With PBE+D3(BJ), we obtain for SnF₄ (space group I4/mmm) a cell parameter a of 4.135 Å, a length of lattice vector c of 8.104 Å, a D_calc of 4.667 g/cc and a mean NN distance of 1.970 Å. Measurements on SnF4 (I4/mmm) find a = 4.05, c = 7.93 Å (tetragonal) and a density of 4.78 g/cm³ (tetragonal, 298 K).
Calculations on Sr₄Cl₇F (space group P4̄3m) with LDA (remark: doubtful) yield a hole effective mass (harmonic mean over directions) of 1.115 m_0.
With RPBE, we obtain for ordered AlP₀.₅As₀.₅ (space group P4̄m2) (+4.5% equibiaxial strain in (001)) a strain energy of 29.90 meV/atom and a mean in-plane normal stress in the tension-positive convention of 4.519 GPa.
With PET-OMAD-S (machine-learned potential), we obtain for Ru₂MoNi (space group P6̄m2) a C44 of 95.32 GPa, a VRH Poisson's ratio of 0.328, a vL (polycrystal) of 6.090 km s⁻¹, an isotropic aggregate VS of 3.083 km s⁻¹ and a θD from elastic constants of 435.2 K.